First-principles data

| crystal | system | theory | remark | ligand uptake energy (negative = exothermic) [eV] |
|---|---|---|---|---|
| (110)-oriented rutile SnO2 with a bare surface | reaction Sn* + iPrOH(g) → Sn(OiPr)* + H* (on O) at a top Sn atom (originally bonded to 5 O), cell area 1.29 nm² | ωB97M-V//r2SCAN+rVV10 | not checked against measurements; a state may be metastable; sensitive to the slab's thickness | -2.27 |
| MgO(100) at zero adsorbate coverage | reaction MgCl2(PEt3)* + PEt3(g) → MgCl2(PEt3)2* at a top Mg atom (originally bonded to 5 O), cell area 1.41 nm² | RPBE//r2SCAN+rVV10 | not checked against measurements; a state may be metastable; crowded by its periodic images | 0.53 |
| fluorinated m-ZrO2(-111) with 18.0 F/nm² | reaction ZrH* + F* + H2(g) → ZrH2* + HF(g) at a top Zr atom (originally bonded to 6 F; already out on the surface, 6.4 Å from its lattice site), rebuilt surface structure, A_cell = 1.33 nm² | rev-vdW-DF2//r2SCAN+rVV10 | not checked against measurements; includes a rearrangement of the surface; the surface has many rebuilt forms, and lower ones may exist; the surface is metastable, as it has a lower form | 1.72 |
| InF3(01-12) | reaction In(CF3COO)* + F* + CF3COOH(g) → In(CF3COO)2* + HF(g) at a top In atom (originally bonded to 6 F), 1.17 nm² cell | ωB97M-V//r2SCAN+rVV10 | not checked against measurements; a state may be metastable | -0.08 |
| anatase TiO2(101) without adsorbates | reaction Ti(CF3COO)2* + CF3COOH(g) → Ti(CF3COO)3* + H* (on O) at a top Ti atom (originally bonded to 5 O), cell area 1.55 nm² | r2SCAN+rVV10 | not checked against measurements; a state may be metastable | -1.18 |
| CoCl2(10-14) with one added CoCl2 unit | reaction CoH* + Cl* + H2(g) → CoH2* + HCl(g) at the added Co atom (originally bonded to 4 Cl), 1.49 nm² cell | r2SCAN+rVV10 | not checked against measurements; a state may be metastable; another spin state is close in energy | 1.44 |
| SnF4(001) | reaction SnBr* + F* + SiBr4(g) → SnBr2* + SiFBr3(g) at a top Sn atom (originally bonded to 6 F), 1.65 nm² cell | r2SCAN+rVV10 | not checked against measurements; a state may be metastable | 0.07 |
| sixfold-coordinated site on ScF3(100) | reaction Sc(OCH3)2* + F* + Si(CH3)3(OCH3)(g) → Sc(OCH3)3* + SiF(CH3)3(g) at a top Sc atom (originally bonded to 6 F), cell area 1.62 nm² | ωB97M-V//r2SCAN+rVV10 | not checked against measurements | 0.01 |